DFT results

r2SCAN-D4//ωB97X-D3(BJ) gives gaseous Mo(NH2)2 (name: diamidomolybdenum) (remark: not checked against measurements) an IE_v of 7.23 eV, an adiabatic IP of 6.78 eV, a vertical electron affinity EA_v of 0.21 eV, an EA_ad of 0.26 eV and a vertical detachment energy of the anion of 0.24 eV.
B2GP-PLYP-D3(BJ)//ωB97X-D3(BJ) gives gaseous Fe(CO)4(PH3) (name: tetracarbonyl(phosphine)iron) (remark: not checked against measurements; the double hybrid and the other functionals disagree) an IE_v of 9.31 eV and an adiabatic IP of 8.80 eV.
PBE0-D3(BJ)//ωB97X-D3(BJ) gives gaseous Y(NH2) (name: amidoyttrium) (remark: not checked against measurements) an IE_v of 5.90 eV and an adiabatic IP of 5.87 eV.
PBE0-D3(BJ)//ωB97X-D3(BJ) gives gaseous ReS3 (name: rhenium trisulfide) (remark: not checked against measurements) an IE_v of 9.31 eV, an adiabatic IP of 9.17 eV, a vertical electron affinity EA_v of 3.14 eV, an EA_ad of 3.31 eV and a vertical detachment energy of the anion of 3.36 eV.
r2SCAN-D4//ωB97X-D3(BJ) gives gaseous GaMe3(NHMe2) (name: (dimethylamine)trimethylgallium) (remark: not checked against measurements) an IE_v of 8.34 eV and an adiabatic IP of 7.45 eV.
ωB97M-V//ωB97X-D3(BJ) predicts that gaseous SiF2(OH) (name: difluoro(hydroxo)silicon) (remark: not checked against measurements) has an IE_v of 9.60 eV, an adiabatic IP of 8.11 eV, a vertical electron affinity EA_v of 1.35 eV, an EA_ad of 2.17 eV and a vertical detachment energy of the anion of 3.01 eV.
PBE0-D3(BJ)//ωB97X-D3(BJ) gives gaseous ZnMe2(NH3) (name: amminedimethylzinc) (remark: not checked against measurements) an IE_v of 8.40 eV and an adiabatic IP of 7.57 eV.
ωB97M-V//ωB97X-D3(BJ) gives gaseous GeHMe2Cl (name: chlorodimethylgermane) (remark: not checked against measurements) an IE_v of 10.52 eV and an adiabatic IP of 9.83 eV.
CCSD(T)//ωB97X-D3(BJ) predicts that gaseous HfH4 (name: hafnium tetrahydride) (remark: not checked against measurements) has an IE_v of 11.13 eV, an IE_ad (rearranged cation structure) of 8.93 eV, a vertical electron affinity EA_v of 0.21 eV, an EA_ad of 0.47 eV and a vertical detachment energy of the anion of 0.80 eV.
CCSD(T)//ωB97X-D3(BJ) predicts that gaseous SbOF (name: fluorooxoantimony) (remark: not checked against measurements) has an IE_v of 10.90 eV, an adiabatic IP of 10.48 eV, a vertical electron affinity EA_v of 1.36 eV, an EA_ad of 1.57 eV and a vertical detachment energy of the anion of 1.62 eV.
ωB97M-V//ωB97X-D3(BJ) predicts that gaseous Pd(hfac) (name: (hexafluoroacetylacetonato)palladium) (remark: not checked against measurements; spin-contaminated) has an IE_v of 9.36 eV.
CCSD(T)//ωB97X-D3(BJ) gives gaseous SiEt(NMe2) (name: (dimethylamido)(ethyl)silicon) (remark: not checked against measurements) an IE_v of 7.89 eV and an adiabatic IP of 7.51 eV.
r2SCAN-D4//ωB97X-D3(BJ) gives gaseous GeMe3(acac) (name: (acetylacetonato)trimethylgermane) (remark: not checked against measurements) an IE_v of 8.18 eV and an adiabatic IE to a weakly bound cationic complex of fragments of 7.24 eV.
PBE0-D3(BJ)//ωB97X-D3(BJ) gives gaseous MoF2Cl (name: chlorodifluoromolybdenum) (remark: not checked against measurements) an IE_v of 9.65 eV, an adiabatic IP of 9.24 eV, a vertical electron affinity EA_v of 1.09 eV, an EA_ad of 1.65 eV and a vertical detachment energy of the anion of 2.66 eV.
PBE0-D3(BJ)//ωB97X-D3(BJ) gives gaseous HfCl2(NEtMe) (name: dichloro(ethylmethylamido)hafnium) (remark: not checked against measurements) an IE_v of 6.95 eV, an IE_ad (rearranged cation structure) of 6.39 eV, a vertical electron affinity EA_v of 0.66 eV, an EA_ad of 0.71 eV and a vertical detachment energy of the anion of 0.91 eV.
CCSD(T)//ωB97X-D3(BJ) gives gaseous RuMeF3 (name: trifluoro(methyl)ruthenium) (remark: not checked against measurements; a ground state's spin is unsure) an IE_v of 10.16 eV, a vertical electron affinity EA_v of 2.15 eV and an EA_ad of 3.25 eV.
CCSD(T)//ωB97X-D3(BJ) gives gaseous AlCl(AsH3) (name: (arsine)chloroaluminium) (remark: not checked against measurements) an IE_v of 8.54 eV, an adiabatic IP of 7.72 eV, an EA_ad of 0.22 eV and a vertical detachment energy of the anion of 0.54 eV.
PBE0-D3(BJ)//ωB97X-D3(BJ) gives gaseous NEtMe2 (name: ethyldimethylamine) an IE_v of 8.18 eV and an adiabatic IP of 7.43 eV.
B2GP-PLYP-D3(BJ)//ωB97X-D3(BJ) gives gaseous TiCl2Br (name: bromodichlorotitanium) an IE_v of 8.78 eV.
CCSD(T)//ωB97X-D3(BJ) predicts that gaseous Te(iPr)2 (name: diisopropyltellurium) (remark: not checked against measurements) has an IE_v of 7.55 eV and an adiabatic IP of 7.50 eV.
ωB97M-V//ωB97X-D3(BJ) gives gaseous SiCl3(NCO) (name: trichloro(isocyanato)silane) (remark: not checked against measurements) an IE_v of 11.60 eV, an adiabatic IP of 11.15 eV, an EA_ad of 0.66 eV and a vertical detachment energy of the anion of 2.87 eV.
CCSD(T)//ωB97X-D3(BJ) predicts that gaseous CuF(NH2) (name: amidofluorocopper) (remark: not checked against measurements) has an IE_v of 10.08 eV, a vertical electron affinity EA_v of 2.43 eV, an EA_ad of 2.53 eV and a vertical detachment energy of the anion of 3.14 eV.
r2SCAN-D4//ωB97X-D3(BJ) gives gaseous IrO4 (name: iridium tetroxide) (remark: not checked against measurements; the double hybrid and the other functionals disagree) an IE_v of 9.93 eV.
r2SCAN-D4//ωB97X-D3(BJ) gives gaseous GeCl2(NH3) (name: amminedichlorogermanium) (remark: not checked against measurements) an IE_v of 9.08 eV, an adiabatic IP of 8.51 eV, an adiabatic EA with the anion optimized to a complex of weakly interacting fragments of 0.90 eV and a vertical detachment energy of the anion (weakly bound fragments) of 1.97 eV.